First-principles data

compound  space group  case  functional  remark  result  measured
CsNa₂Au₃ intermetallic  P4/mmm, No. 123  -  PET-OMat-S (machine-learned potential)  -  C44 9.04 GPa; Poisson's ratio (Voigt–Reuss–Hill average) 0.272; v_L (polycrystal) 2.060 km/s; S-wave velocity of the polycrystalline material 1.153 km/s; Debye temperature (elastic) 126.2 K  -
3R-niobium diselenide  -  -  r²SCAN+D3(BJ)  -  lattice parameter along the a axis 3.459 Å; unit-cell parameter c 19.15 Å; mass per unit volume 6.298 g/cm³; mean nearest-neighbour distance 2.597 Å; shortest bond length from Nb to its first coordination sphere 2.595 Å; distance from niobium to the furthest atom in its first coordination sphere 2.600 Å  a = 3.45, c = 18.88 Å (3R, phase reported at Nb excess x about 0.11); NbSe2 (P63/mmc): density 6.28 g/cm³
BiCaPb₂Br₂Cl  P4/mmm, No. 123  -  HSE  -  bulk modulus 31 GPa  -
BaSrCa₂Pt intermetallic  P4/mmm, No. 123  -  r²SCAN-L  -  volume per atom 40.3 Å3/atom  -
Ag₂BaSiTe₂SSe  Cm, No. 8  -  DD-RSH-CAM  -  calculated band gap E_g 1.86 eV  -
TaNb₃Mo₃Al intermetallic  R3, No. 146  -  PET-OMAD-S (machine-learned potential)  -  formation energy -0.08 eV per atom  -
MoNiAu₂ intermetallic  P4mm, No. 99  -  GGA-PBEsol  -  lowest zone-center optical phonon frequency (negative if imaginary) 64.80 cm⁻¹  -
HgCd₃SSeTe₂  Amm2, No. 38  -  Stillinger-Weber (force field)  -  volume per atom 29.9 Å3/atom  -
BaV₂F₆ (barium vanadium fluoride)  P-31m, No. 162  -  GGA-PBEsol  not the ground state  electron effective mass 0.61 m_e  -
Sc₂InN₃ (scandium indium nitride)  Immm, No. 71  uniaxially strained by +3% along [100], zero transverse strain  HSE  -  calculated band gap E_g 2.25 eV  -
cuprite copper(I) oxide  -  -  optB88-vdW  without LO-TO splitting  highest Γ-point phonon frequency 626 cm⁻¹  highest zone-centre phonon 79 meV (Γ4- (Γ15-) mode)
Al4P3As  R3m  -1.5% biaxial strain in the (0001) plane, other dimensions held  PBEsol+D3(BJ)  -  calculated band gap E_g 1.08 eV  -
CoTe  P63/mmc  on the lattice of CrTe  GGA-PBEsol  -  net magnetic moment μ 0.43 μ_B/atom  -
CdMgSTe  R3m, No. 160  (0001) biaxial strain, ε = +1%  HSE  -  calculated band gap E_g 1.65 eV  -
Sr₂CaMgO₄ (strontium calcium magnesium oxide)  Cmmm, No. 65  -  RPA@r²SCAN  -  formation energy -2.88 eV per atom  -
Nb4Mo3Pt  Pmmm  -  HSE  -  volume per atom 16.5 Å3/atom  -